First-principles data

1. MgZn2 [C2/c], (001) surface, 7.2 Å film: r2SCAN avg. NN distance r_NN 2.732 Å, film thickness (nucleus to nucleus) 5.291 Å, minimum nearest-neighbour distance 2.713 Å
2. Fe2CuAl3 [P4/mmm], (110) surface, 6.1 Å film: PBEsol avg. NN distance r_NN 2.459 Å, film thickness (nucleus to nucleus) 4.352 Å, minimum nearest-neighbour distance 2.400 Å
3. CdInAsS [R3m], (11-20) surface, 10.6 Å film: HSE06 avg. NN distance r_NN 2.540 Å, film thickness (nucleus to nucleus) 9.202 Å, minimum nearest-neighbour distance 2.459 Å
4. CuSn2GaO4 [C2/m], (100) surface, 11.3 Å film: HSE06 avg. NN distance r_NN 1.947 Å, film thickness (nucleus to nucleus) 10.70 Å, minimum nearest-neighbour distance 1.861 Å
5. TiSn4S5Se5 [Cm], sheet, 1 layer: r²SCAN+D3(BJ) avg. NN distance r_NN 2.567 Å, thickness d from the bottommost to the topmost atom 3.216 Å, a-axis lattice constant 3.703 Å, unit-cell parameter b 32.11 Å
6. hexagonal Mg3La3IrPd2 (10-10) surface [P-62m], 19.4 Å thick: PBEsol avg. NN distance r_NN 2.853 Å, film thickness (nucleus to nucleus) 17.93 Å, minimum nearest-neighbour distance 2.700 Å
7. Ca2Zn3Ge [Pmc21], (010) surface, 7.7 Å film: r2SCAN avg. NN distance r_NN 2.713 Å, film thickness (nucleus to nucleus) 6.819 Å, minimum nearest-neighbour distance 2.500 Å
8. IrSb2 [P21/c], (010) surface, 6.6 Å film: r2SCAN avg. NN distance r_NN 2.583 Å, film thickness (nucleus to nucleus) 5.172 Å, minimum nearest-neighbour distance 2.537 Å